First-principles data

Task: estimate the r2SCAN result for strontium lanthanum gallate (space group #107).
Answer: calculated smallest direct gap 4.003 eV

Task: estimate the HSE06 result for HfZrS4 (space group P21/m).
Answer: calculated smallest direct gap 1.813 eV